Calculated properties

When CH3 adsorbed on Ru/Si-terminated CsCl-type RuSi(110) precovered with 7.2 Cl per nm² (0.97 nm² cell) is calculated with rev-vdW-DF2 (remark: the surface itself rearranges; the layer rearranges into a higher form than its reference, and a lower one may exist), the minimum adsorbate–surface C–Si distance is 1.90 Å and the d_C–H of the adsorbed species is 1.10 Å.
We ran rev-vdW-DF2 on CH2(ads) on NiSi2(111) with Si termination and a precoverage of 15.6 Si/nm² (surface cell area 1.15 nm²) (remark: the surface itself rearranges; an adsorbed state may be short-lived) and found that its minimum adsorbate–surface C–Si distance is 1.91 Å and its d_C–H of the adsorbed species is 1.10 Å.